Computed values

Calculations on P6_3mc GaN with a substitutional Sn_Ga concentration of 9.2×10²⁰ cm⁻³ (2.08% of Ga sites) (non-SOC calculation, ordered array of neutral impurities, host at its undoped r2SCAN lattice constants) with DFT (r2SCAN) (remark: not checked against measurements) yield a number of conduction-band electrons per donor of 1.

Calculations on heavily Bi-doped 4H-SiC (P6_3mc) with 2.08% substitution on the C sublattice (1.0×10²¹ cm⁻³) (periodic neutral impurity centers of 3m symmetry, hexagonal site with a first shell of 4 Si, pristine r2SCAN lattice vectors, non-SOC calculation) with DFT (r2SCAN) (remark: not checked against measurements; another form is close in energy, and other methods may prefer it; one dopant per cell can't show mixed charge states) yield a number of conduction-band electrons per donor of 1.